DFT results

bare Ru(0001) versus amorphous HfO2 with 6.7 OH per nm², initial uptake of tetrakis(tert-butoxo)hafnium after the inhibitor (dimethylamino)trimethylsilane (100 Pa; a full layer wherever it stays), precursor at 10 Pa; transition-state theory on optB88-vdW//r2SCAN+rVV10 (no better than guessing on published processes) (remark: r2SCAN+rVV10 missed its lab check on sticking probabilities; first steps on ideal surfaces, not a film's selectivity; one patch of a glass that a learned potential made; this approach missed its lab check on selectivity; uptake on HfO2 is rough; uptake on Ru(0001) may be too high); base-10 logarithm of the uptake rate on Ru(0001) relative to HfO2 at 150 °C: 0.7; base-10 logarithm of the uptake rate on Ru(0001) relative to HfO2 at 250 °C: 1.1